Computed values

- BaSrCl2Br2 (P4mm): HSE06 (remark: doubtful: it includes the strain energy of another functional's geometry) energy of mixing from SrClBr and BaClBr in the P4/nmm structure 6.724 meV/atom